Computed values

Task: estimate the r2SCAN+rVV10 result for a neutral S atom on Si's site in H-covered Si(001)-2×1, strained by −1.5% in its plane (2.29 nm² cell) (remark: this method missed its lab check).
Answer: segregation energy from layer 9 to layer 3 (between dimer rows), negative if favorable 0.16 eV, E_seg(9→4), inter-row site, negative = favourable 0.08 eV, ΔE_seg (L9 → L4, sub-dimer-row site), <0 favourable 0.05 eV, E(layer 6) − E(layer 9) 0.00 eV and E_seg (layer 9 → layer 1), with that site's H released as ½ H2(g), negative if favorable -1.23 eV

Q: What does rev-vdW-DF2 give for the band of the symmetric C-H stretch of CH3 bonded to In (one mode per cell) at the reacting site after the step InMe3 → InMe2* + Me* on bare Mo(110) (1.1 nm² cell) (remark: the product may have lower forms)?
A: The mean bond length ⟨r⟩ of the stretching bonds is 1.099 Å.

Task: estimate the rev-vdW-DF2 result for the surface reaction SiH(CH3)3_ads → SiH(CH3)2_ads + CH3_ads on Ir(111) with a Cl precoverage of 7.8 × 10¹⁴ atoms/cm² (surface cell area 1.03 nm²) (remark: this method missed its lab check on clean surfaces' barriers; the saddle has no imaginary mode on a rigid slab; the layer rearranges into a higher form than its reference, and a lower one may exist; the search may have missed a lower arrangement of the layer; the saddle is mainly another motion than the bond's breaking).
Answer: activation energy from the adsorbed reactant 2.60 eV, transition-state energy referenced to the vapor-phase reactant 2.29 eV and coverage-induced shift of the transition-state energy from its clean-surface value, both relative to the gas phase 1.74 eV

Q: What does r2SCAN+rVV10 give for a surface Cu atom (bonded to 9 Cu, and to C and Co of the adsorbate; 0.1 Å above the adsorbate-free surface's top heavy atom) beside the adsorbed product of the step CoCp(CO)2 → Co(C5H5)(CO)* + CO* on bare (111)-oriented copper surface (coverage = 1.14/nm2) (remark: not fully relaxed in its magnetic state; the product may have lower forms)?
A: The length of the shortest copper–copper bond is 2.50 Å, the maximum Cu–Cu bond length is 2.55 Å, the copper–carbon bond distance to the adsorbate is 2.09 Å and the copper–cobalt bond distance to the adsorbate is 2.46 Å.

Q: What does r2SCAN ΔSCF on r2SCAN+rVV10 geometries give for a Hf atom (in C9H24HfN3; bonded to 3 N, and to 2 O of the surface) of the adsorbed product of the step O-H* + Hf(NEtMe)4 → O-Hf(NEtMe)3* + HNEtMe on hexagonal La2O3(0001) hydroxylated to 10.0 OH groups/nm² (coverage = 0.83/nm2) (remark: not checked against measurements; one of several forms of this termination; the surface is metastable, as it has a lower form; the product may have lower forms; less sure for a transition metal in a compound)?
A: The ΔBE_initial(Hf 4f7/2) vs. Hf bonded to 4 N in gaseous Hf(NEtMe)4 is -0.62 eV.

Q: What does HSE06 ΔSCF on r2SCAN+rVV10 geometries give for an F atom (bonded to Mo; F-Mo 1.86 Å) of intact adsorbed MoF6 on beta-Ga2O3 (010) (clean surface) (coverage = 0.73/nm2) (remark: not checked against measurements; the surface is metastable, as it has a lower form; partly dissociated, with a bond stretched by over 18%; at best metastable, as a reacted form is lower; a bond of the surface opens; less sure, as electrons probably drifted into a level that the hole pulls down)?
A: The F 1s binding energy shift relative to F bonded to Mo in gas-phase MoF6 is -3.27 eV.

Task: estimate the rev-vdW-DF2 result for the band of the Si-O stretch of OH bonded to Si (mixed with the bend of OH bonded to Si; motion of the slab's own bonds; the higher in wavenumber of 2 such; 4 modes per cell) at the reacting site after the step O-H* + Si(nPr)(OMe)3 → O-Si(nPr)(OMe)2* + MeOH on α-cristobalite SiO2(101) with 4.9 single silanols per nm² (1.6 nm² cell) (remark: the product may have lower forms).
Answer: mean bond length ⟨r⟩ of the stretching bonds 1.632 Å

Task: estimate the BEEF-vdW on rev-vdW-DF2 geometries result for an ordered monolayer of the phosphonic acid C7H9O3P (R-PO(OH)2 → RPO3H* + H*, R = benzyl, H* on a surface anion) on bare monoclinic WO3(001) (1.84 molecules per nm², 1 per cell) (remark: this kind of calculation missed its lab check; such changes were mostly too negative; protons moved, so the layer isn't quite the equation's product).
Answer: work function shift ΔΦ on coating (vacuum-level step, excluding band bending) -1.33 eV

Task: estimate the PBEsol on HSE06 geometries result for Mg on Al's site next to Zn on Al's site in wurtzite AlN in P63mc (charge -1, spin 1/2, about Cs symmetry, nucleus: N with 4 Al at 1.88 to 1.90 Å, 2.95 Å from the atom with the most spin, mean of 2 alike).
Answer: isotropic ¹⁴N hfcc 1.00 MHz, nitrogen-14 anisotropic hyperfine parameter (A∥ − a)/2 1.51 MHz and atomic spin population (Voronoi partitioning) 0.027 electrons

Q: What does DFT (r2SCAN) give for hydrogen at an interstitial site adjacent to an oxygen vacancy defect (H_i–Vac_O) in hafnon (HfSiO4) (charge -1, atom: Si with 3 O at 1.68 to 1.71 Å, 1.4 Å from the defect) (remark: the vacancy's electrons may be shared out unevenly)?
A: The net Bader charge on Si in the ground state is 1.94 e and the shift in the QTAIM atomic charge of Si from its value in the defect-free crystal is -1.25 e.

Q: What does RPBE on rescaled r2SCAN geometries give for S trapped at a vacancy of Mo in MoN in #62 (S at Mo vacancy, 5 Mo and 4 N neighbours, host N displaced off lattice sites, vacancy formation included, S from H2S releasing H2, elemental Mo reference) (remark: not checked against measurements; the defect's cell may have distorted, which slightly raises its energy)?
A: The heat of solution without zero-point correction is 3.76 eV and the solution energy with zero-point vibrational energy (ZPVE) evaluated at the r2SCAN level is 3.70 eV.

Q: What does DFT (r2SCAN) give for an O atom (bonded to 3 In and 1 Ga at 1.91 to 2.41 Å) in In-Ga-Zn oxide (amorphous, 1:4:1 metal atomic ratio) (quenched sample no. 4, free of defects) (remark: such values missed their lab check; a learned potential made the glass)?
A: The ¹⁷O quadrupole coupling C_Q (eQV_zz/h) is -2.11 MHz and the quadrupole asymmetry parameter η is 0.33.

Q: What does DD-PBE0 on HSE06 geometries give for hydrogen at an interstitial site adjacent to a vanadium dopant on a silicon site in 4H-SiC (4H polytype, charge 0, spin 1, on the quasi-cubic site of Si, about Cs symmetry, nucleus: Si with 4 C at 1.84 to 1.90 Å, 3.15 Å from the atom with the most spin, mean of 2 alike)?
A: The atomic spin population (Voronoi partitioning) is 0.006 electrons.

Q: What does PBEsol ΔSCF on r2SCAN+rVV10 geometries give for a C atom (in C9H15Pt; bonded to 2 H and C, and to Pt of the surface) of the adsorbed product of the step Pt(MeCp)Me3 → C9H15Pt* + H* (Pt(MeCp)Me3 dissociates at a C-H bond of the ring's methyl) on (111) surface of platinum with 25% of its fcc hollows occupied by oxygen in a 2×2 superstructure (coverage = 0.94/nm2) (remark: not checked against measurements; the program warned about the relaxation's electronic state; the product may have lower forms)?
A: The core-level C 1s binding-energy shift (relative to C bonded to H, 2 C and Pt in gaseous Pt(MeCp)Me3, C-C 1.43 Å, C-Pt 2.33 Å, after adding the adsorbate-free surface's work function) is -0.61 eV.

Task: estimate the hybrid DFT (HSE06) result for interstitial oxygen near the interfaces of SiO2 with the two polar faces of GaN (0.8 Å into the amorphous SiO2 from interface 1, the Ga face, (0001), of GaN against SiO2, bonded to 2 Ga + 1 Si at charge +1, bonded to 1 Ga + 1 Si at charge -2) (remark: one site in one model; the defect moves or rebonds away from this site; this method missed its lab check).
Answer: one third of the trace of the 17O hyperfine tensor A, atom with the most spin, charge state -1 -29.4 MHz

Task: estimate the rev-vdW-DF2//r2SCAN+rVV10 result for the etch step (*N)2(*NH)SiF + HF(g) + HF(g) → (*N)(*NH)SiF2 + *NH + HF(g) (HF breaking the Si-N back bond (to *N), with a second HF as the proton's relay) on β-Si3N4(0001) with a mixed termination of 6.0 OH nm⁻² and 6.0 NH nm⁻² (1.50 nm² surface cell) (remark: not checked against measurements; the surface is metastable, as it has a lower form).
Answer: co-adsorption energy of the two reactant molecules (negative if bound) -1.06 eV

Q: What does PBEsol ΔSCF on r2SCAN+rVV10 geometries give for an N atom (bonded to 2 C and Sn, and to Zr of the surface; one of 2 alike) of intact adsorbed Sn(NMe2)4 on ZrO2(-111) (monoclinic, hydroxylated, bridging OH at 4.5 nm⁻²) (coverage = 0.75/nm2) (remark: not checked against measurements; a bond of the surface opens)?
A: The N 1s core-level shift relative to N bonded to 2 C and Sn in gas-phase Sn(NMe2)4 is -0.49 eV.

Q: What does PBEsol on r2SCAN geometries give for antimony at an interstitial site (Sb_i) in Mo2C in #60 (remark: not checked against measurements)?
A: The E_sol(Sb) vs. bulk Sb is 7.38 eV.

Task: estimate the DFT (r2SCAN) result for an O atom (bonded to 4 In; 2.35 Å from the defect) at an O vacancy (charge +2; the missing O was bonded to 3 In and 1 Ga; nearest metals In at 2.1 Å, In at 2.2 Å, In at 2.6 Å, Ga at 2.6 Å and In at 3.6 Å) in amorphous indium gallium oxide with an atomic In:Ga ratio of 3:1 (remark: such values missed their lab check; a learned potential made the glass).
Answer: ¹⁷O quadrupole coupling C_Q (eQV_zz/h) -1.19 MHz and quadrupole asymmetry parameter η 0.55

Task: estimate the DFT (r2SCAN) result for an oxygen vacancy defect adjacent to a lanthanum dopant on a zirconium site (Vac_O–La_Zr) in zircon-type ZrSiO4 (ground-state configuration in each charge state) (remark: not checked against measurements).
Answer: min eig(P_ij), elastic dipole tensor, q = +1, E_F − E_VBM = 0 (positive for expansion) 15.1 eV, middle of the three eigenvalues of the elastic dipole P, charge state q = +1, Fermi level pinned at the VBM, P > 0 for expansion 15.8 eV and highest principal component of the elastic dipole tensor, P_max (charge state +1, Fermi level at the valence band maximum, positive for expansion of the host) 28.5 eV

Q: What does rev-vdW-DF2 give for WCl5 adsorbed on Si-terminated tetragonal WSi2(112) precovered with 3.2 N(CH3)2 per nm² (1.24 nm² cell)?
A: The net Bader charge of the adsorbate is -1.19 e, the change in work function due to adsorption is 1.07 eV and the ω_max of the adsorbate (harmonic) is 353 cm^-1.

Task: estimate the DFT (r2SCAN) result for cleavage on the (111) plane of TiSi2 in Fddd (C54 structure, axes b < a < c, cut between atomic planes 0.93 Å apart, with Si outermost on both sides) (remark: r2SCAN probably overstates the clean faces' magnetism).
Answer: rigid decohesion energy at an opening of 0.15 Å 0.126 J/m^2, rigid decohesion energy at an opening of 0.3 Å 0.430 J/m^2, rigid decohesion energy at an opening of 0.45 Å 0.828 J/m^2, rigid decohesion energy at an opening of 0.6 Å 1.260 J/m^2, rigid decohesion energy at an opening of 0.8 Å 1.831 J/m^2 and rigid decohesion energy at an opening of 1.05 Å 2.474 J/m^2

Task: estimate the r2SCAN+rVV10 result for a freestanding (101)-oriented tetragonal Hf0.5Zr0.5O2 (P42/nmc) thin film with a thickness of 6 cation layers ((hkl) relative to a 3.6 Å × 3.6 Å × 5.2 Å cell, planes alternately Hf and Zr, adsorbate-free, 2 In on Hf sites with 1 V_O per 45 Å² cell, dopants in the first cation layer) (remark: not checked against measurements; includes the doped film's leaving its phase; the k-mesh can miss a band edge).
Answer: ionisation potential of the dopant-side surface 7.06 eV, ionization energy at the surface far from the dopants 5.22 eV, surface electron affinity on the side of the slab closer to the dopants 4.31 eV, electron affinity of the far surface 2.47 eV and calculated energy band gap (counting any surface states) 2.8 eV

Q: What does LAK on r2SCAN geometries give for an In atom (bonded to 5 O; to 6 O without the defect; 2.47 Å from the defect) at an O vacancy (charge +2; the missing O was bonded to 3 In and 1 Zn; nearest metals Zn at 2.1 Å, In at 2.5 Å, In at 2.6 Å, In at 2.8 Å and Zn at 3.1 Å) in In-Ga-Zn oxide (amorphous, 5:1:3 metal atomic ratio) (remark: such values missed their lab check, which had only other elements; a learned potential made the glass; includes a lasting rearrangement of the glass)?
A: The ¹¹⁵In quadrupole coupling C_Q (eQV_zz/h) is -217 MHz.